First-principles data

Within r²SCAN+D3(BJ), a sheet of Hf3TiS4Se4 (space group Pm) (2 layers) is found to have a hole mass (harmonic mean over directions) of 0.205 m_e.

A sheet of CuI (copper(I) iodide) (space group P-3m1) (2 ML) was studied in LDA, where its hole mass (harmonic mean over directions) equals 0.566 m_e.

Within PBEsol, Sn2Ge3Se4Te (space group Cm) (remark: doubtful: the gap is so narrow that the bands may be inverted) is found to have a hole mass (harmonic mean over directions) of 0.488 m_e.

Within optB88-vdW, HfPt4S4Se6 (space group Cm) is found to have a hole mass (harmonic mean over directions) of 0.784 m_e.

Sn2PtS6 (space group C2/m) was studied in r²SCAN+D3(BJ)+SOC, where its hole mass (harmonic mean over directions) equals 0.739 m_e.

Within LAK, Ca2WO5 (space group C2) (remark: doubtful) is found to have a hole mass (harmonic mean over directions) of 2.462 m_e.

ordered In0.2Al0.8P (space group I-4) was studied in PBEsol, where its hole mass (harmonic mean over directions) equals 0.319 m_e, its shear modulus (Hill average) equals 42.75 GPa, its Young's modulus (Hill average) equals 109.4 GPa, its elastic constant C11 equals 130.7 GPa and its elastic constant C12 equals 53.79 GPa.

LiTaCoAl (space group F-43m) was studied in PBEsol, where its hole mass (harmonic mean over directions) equals 0.455 m_e, its shear modulus (Hill average) equals 109.9 GPa, its Young's modulus (Hill average) equals 269.6 GPa, its elastic constant C11 equals 279.9 GPa and its elastic constant C12 equals 106.2 GPa.

CuIrS2 (space group P21/m) was studied in r2SCAN (remark: doubtful), where its hole mass (harmonic mean over directions) equals 0.790 m_e.

Within r²SCAN+D3(BJ), KMgSbCl6 (space group P312) (remark: doubtful) is found to have a hole mass (harmonic mean over directions) of 5.114 m_e.

Within r2SCAN, CuGa2S3Br (space group P1) (remark: doubtful) is found to have a hole mass (harmonic mean over directions) of 1.101 m_e.

SiP (silicon phosphide) (space group R3m) was studied in r²SCAN+D3(BJ), where its hole mass (harmonic mean over directions) equals 0.433 m_e.

Within LDA, a sheet of HfSHBr (space group R3m) (2 ML) is found to have a hole mass (harmonic mean over directions) of 0.589 m_e.

Within HSE06+D3(BJ), InGa3TeSe2S (space group Pm) is found to have a hole mass (harmonic mean over directions) of 0.323 m_e.

CsAgCdTe2 (space group I-4m2) was studied in OFR2, where its hole mass (harmonic mean over directions) equals 0.464 m_e.

Within AM05, Cd6S5Se (space group C222) is found to have a hole mass (harmonic mean over directions) of 0.279 m_e.

Within r2SCAN, HfZrSn2S8 (space group C2/m) is found to have a hole mass (harmonic mean over directions) of 0.733 m_e and an energy of mixing from ZrSnS4 and HfSnS4 in the Imma structure of 0.163 meV/atom.

Within vdW-DF-cx, ScAg3P2O8 (space group C2/m) is found to have a hole mass (harmonic mean over directions) of 2.507 m_e.

Within r²SCAN+D3(BJ), a sheet of Mg2VI6 (space group P-31m) (1 ML) (remark: doubtful) is found to have a hole mass (harmonic mean over directions) of 3.002 m_e.

A sheet of CuP2BiSe6 (space group R-3) (2 ML) was studied in rev-vdW-DF2, where its hole mass (harmonic mean over directions) equals 0.915 m_e.

In2Al5GaB2P10 (space group Cm) was studied in PBEsol (remark: doubtful: the gap is so narrow that the bands may be inverted), where its hole mass (harmonic mean over directions) equals 0.300 m_e.

Within TM, SrCa3Zr4O12 (space group P-42m) (remark: doubtful) is found to have a hole mass (harmonic mean over directions) of 0.855 m_e.

Within rVV10, a sheet of Sb4S2SeTe3 (space group Cm) (1 ML) (remark: doubtful) is found to have a hole mass (harmonic mean over directions) of 0.388 m_e.

Within PBEsol, In4AlBP4As2 (space group P1) is found to have a hole mass (harmonic mean over directions) of 0.138 m_e and an energy of mixing from In2BP2As and In2AlP2As in the Cm structure of 0.968 meV/atom.

AlSiS3 (space group P-31m) was studied in HLE17, where its hole mass (harmonic mean over directions) equals 1.927 m_e.

Within r2SCAN, CsBeCl3 (space group C2/m) is found to have a hole mass (harmonic mean over directions) of 4.474 m_e.

A sheet of Bi2SSeI2 (space group Pm) (2 ML) was studied in LDA, where its hole mass (harmonic mean over directions) equals 0.988 m_e.

CdHgMg4S4Se2 (space group Pm) was studied in r2SCAN, where its hole mass (harmonic mean over directions) equals 0.423 m_e, its shear modulus (Hill average) equals 17.87 GPa, its Young's modulus (Hill average) equals 48.46 GPa, its energy of mixing from HgMg2S2Se and CdMg2S2Se in the R3m structure equals 0.072 meV/atom, its Poisson's ratio (Hill average) equals 0.356 and its longitudinal speed of sound in a polycrystal equals 4.525 km/s.

A sheet of Bi2Sb2TeSe5 was studied in r2SCAN (remark: doubtful), where its hole mass (harmonic mean over directions) equals 0.935 m_e.

ZnCd4S2Te3 (space group Cm) was studied in r2SCAN, where its hole mass (harmonic mean over directions) equals 0.446 m_e.

Within rev-vdW-DF2, Cd3Zn2SeTe4 (space group R3m) is found to have a hole mass (harmonic mean over directions) of 0.142 m_e.

Within r2SCAN, RbKZnGe (space group Amm2) is found to have a hole mass (harmonic mean over directions) of 1.142 m_e, a shear modulus (Hill average) of 8.08 GPa, a Young's modulus (Hill average) of 20.99 GPa, a Poisson's ratio (Hill average) of 0.299, a longitudinal speed of sound in a polycrystal of 2.908 km/s and a transverse speed of sound in a polycrystal of 1.556 km/s.